DFT results

Crystal; Functional; Remark; Result
B5Ca39Ti56 amorphous alloy; r²SCAN; a learned potential made the glass; "density 2.714 g cm⁻³; mean coordination 11.8; average bond distance 3.258 Å; energy of formation ΔEf 0.216 eV per atom"
a-Ti0.91Te0.09O2; r²SCAN+rVV10; a learned potential made the glass; "density 4.142 g cm⁻³; E 109 GPa; avg. CN of cations 5.50; average bond distance 1.947 Å; energy of formation ΔEf -3.08 eV per atom"
B25Ni50Ta8W17 amorphous alloy; r²SCAN; a learned potential made the glass; "density 11.88 g cm⁻³; mean coordination 11.8; average bond distance 2.468 Å; energy of formation ΔEf -0.0915 eV per atom"
a-Ta0.5Ba0.25Bi0.25O1.875; r²SCAN+rVV10; a learned potential made the glass; "density 7.377 g cm⁻³; E 54.7 GPa; avg. CN of cations 6.10; average bond distance 2.307 Å; energy of formation ΔEf -2.77 eV per atom"